DFT-r2SCAN gives interstitial oxygen near the interface between amorphous HfO2 and the underlying amorphous SiO2 (site in a-HfO2 at 3.4 Å from interface no. 2, bound to 2 O in the +2 state and to 4 Hf in the -2 state) (remark: one site in one model; one charge is only metastable; the glass itself may hold the carrier; its depth differs with its charge; the same calculation in HSE06 missed its lab check) a +1/0 CTL referenced to the VBM of amorphous HfO2 of -0.64 eV. DFT-r2SCAN gives interstitial hydrogen near the interface between amorphous HfO2 and the underlying amorphous Al2O3 (site in a-HfO2 at 5.8 Å from interface no. 1, bound to 1 O in the +1 state and to 3 Hf in the -1 state) (remark: one site in one model; its depth differs with its charge; the same calculation in HSE06 missed its lab check) a +1/-1 CTL referenced to the VBM of amorphous HfO2 of 3.32 eV.